Calculated properties

Ir5Ta3 (space group #38) was studied in DFT-r2SCAN, where its lowest optical-branch frequency at the BZ center (negative for an imaginary mode) equals 81.31 cm-1.